At the r2SCAN on HSE06 geometries level, a complex of a hydrogen interstitial defect and a manganese dopant on a gallium site (H_i–Mn_Ga) in wurtzite GaN (P63mc) (charge +1, spin 2, about Cs symmetry, nucleus: H with 1 N at 1.01 Å and 1 Mn at 1.94 Å, part of the defect, 1.94 Å from the atom with the most spin) shows a ¹H isotropic hyperfine coupling constant of -5.45 MHz, an electron–nuclear dipolar coupling A_dip of ¹H (A∥ = A_iso + 2A_dip) of 13.3 MHz and a Voronoi spin population of the atom of 0.091 electrons. At the HSE06 level, Si on Ga's site next to interstitial H in zinc-blende GaAs (F-43m) (charge +1, spin 1/2, about C3v symmetry, nucleus: H with 1 Si at 1.54 Å and 1 As at 1.86 Å, part of the defect, 1.86 Å from the atom with the most spin) (remark: this charge is never the stable one) shows a ¹H isotropic hyperfine coupling constant of -42.0 MHz, an electron–nuclear dipolar coupling A_dip of ¹H (A∥ = A_iso + 2A_dip) of 21.8 MHz, a Voronoi spin population of the atom of 0.136 electrons, a l = 0 projected spin population in the atom's PAW sphere of -0.010 electrons and a local p-channel spin population (PAW-sphere projection) of 0.012 electrons. According to r2SCAN on HSE06 geometries, a complex of a hydrogen interstitial defect and a carbon dopant on an oxygen site (H_i–C_O) in polar orthorhombic HfO2 (Pca21) (charge 0, spin 1/2, on the O site with 3 Hf at a mean 2.10 Å, about C1 symmetry, nucleus: H with 1 C at 1.10 Å and 3 Hf at 2.41 to 2.55 Å, part of the defect, 1.1 Å from the atom with the most spin) (remark: this charge is never the stable one; the electron may be partly the host's own) has a ¹H isotropic hyperfine coupling constant of -19.0 MHz, an electron–nuclear dipolar coupling A_dip of ¹H (A∥ = A_iso + 2A_dip) of -16.1 MHz and a Voronoi spin population of the atom of 0.056 electrons. At the PBEsol on HSE06 geometries level, a complex of a hydrogen interstitial defect and a boron dopant on a magnesium site (H_i–B_Mg) in MgO (Fm-3m) (charge +1, spin 1/2, about Cs symmetry, nucleus: H with 1 O at 1.15 Å, part of the defect, 1.56 Å from the atom with the most spin) (remark: this charge is never the stable one) shows a ¹H isotropic hyperfine coupling constant of 203 MHz, an electron–nuclear dipolar coupling A_dip of ¹H (A∥ = A_iso + 2A_dip) of 39.0 MHz and a Voronoi spin population of the atom of 0.255 electrons. According to DD-PBE0 on HSE06 geometries, a complex of a hydrogen interstitial defect and a boron dopant on an aluminum site (H_i–B_Al) in wurtzite AlN (P63mc) (charge 0, spin 1/2, about Cs symmetry, nucleus: H with 1 N at 1.02 Å, part of the defect, 1.88 Å from the atom with the most spin) (remark: this charge is never the stable one) has a ¹H isotropic hyperfine coupling constant of 0.83 MHz, an electron–nuclear dipolar coupling A_dip of ¹H (A∥ = A_iso + 2A_dip) of 7.69 MHz and a Voronoi spin population of the atom of 0.027 electrons.